rhombohedral Cs1 O8 Ru1 S2 (space group R-3, no. 148) by r²SCAN shifted to the HSE06 gap -> theoretical absorption onset relative to the band gap 0.07 eV, E_onset (direct absorption, α = 10/μm) 4.23 eV, α_dir(589 nm) 0.00 per μm, ideal solar conversion efficiency of a 0.5 micron thick PV cell without phonon-assisted absorption 4.0 %
orthorhombic Au3 Bi1 Ca1 (space group Cmcm, no. 63) by DFT-r2SCAN -> absolute value of the nuclear quadrupole coupling constant of bismuth 164 MHz, highest Bi NQR frequency 27.3 MHz
trigonal Ag1 O6 Sb1 Te1 (space group P-31c, no. 163) by DFT-HSE06 -> theoretical band gap 1.90 eV
Co6Ni5Rh (space group Cmmm) by DFT-r2SCAN -> Co-3d N(EF) per eV per Co atom 0.88, Ni-3d N(EF) per eV per Ni atom 0.54, Rh-4d N(EF) per eV per Rh atom 0.44
cubic Au1 Ba1 (space group Pm-3m, no. 221) by DFT-r2SCAN -> ε′(633 nm) -1.9, ε2 at 633 nm 6.4
Cs4Y3UTe8 (space group R-3m) by r²SCAN+rVV10 shifted to the HSE06 gap -> index of refraction at 589 nm for light polarized perpendicular to the c-axis 2.41, c-axis refractive index at 589 nm 2.40
ZrH2Cl3 (space group P63/mmc) by r²SCAN+rVV10 -> Js 0.010 T, spin polarization at the Fermi level 9 %
orthorhombic Ca6 In5 Zn1 (space group Cmmm, no. 65) by DFT-r2SCAN -> hyperbolic window width 0.00 eV, interband ε2 averaged over 800–2500 nm 13
orthorhombic Cl1 F3 Pt1 Rb2 (space group Amm2, no. 38) by r²SCAN+SOC -> magnitude of the valence-band spin splitting 8 meV, k-linear spin-splitting coefficient of the valence band 0.10 eV Å, CB spin splitting 0.00 meV
tetragonal B1 C1 Co1 Y1 (space group P4/nmm, no. 129) by DFT-r2SCAN -> ε′(633 nm) -2.4, ε2 at 633 nm 15
τ-Ta2Co21B6 by DFT-r2SCAN -> nearest-neighbour bond length d(Co–B) 2.06 Å, shortest Co–Co distance 2.32 Å, nearest-neighbour bond length d(Ta–Co) 2.42 Å
Sm3BeCrS7 (space group P63) by DFT-r2SCAN (remark: 4f levels left out; 4f moments left out) -> band gap pressure coefficient -45.8 meV/GPa, theoretical V(dE_g/dV) 2.86 eV, theoretical slope of the minimum direct gap vs. ln(V/V0) 2.92 eV, logarithmic derivative of the magnetic moment with respect to volume 0.19, bulk modulus (K) 62.5 GPa